Simulation summary

Ge vacancy near the interface of coherently strained Ge on Si(001), site with 4 bonded Ge neighbours, 5.1 Å into Ge from interface 1 / HISS (remark: one site in one model; shallow levels aren't counted) / preferred charge state for a Fermi level at the Ge valence-band edge: 0.00 e / stable defect charge at the n-type limit of the Ge gap (EF = E_CBM): -2 e
interstitial H near the interface of GeO2 on Ge(111), 1.5 Å into the amorphous GeO2 from interface 1, bonded to 1 O at charge +1, bonded to 1 O at charge -1 / HISS (remark: one site in one model; shallow levels aren't counted; the H stays a proton, with its electrons on the stack's own atoms) / preferred charge state for a Fermi level at the Ge valence-band edge: 1 e / stable defect charge at the n-type limit of the Ge gap (EF = E_CBM): -1 e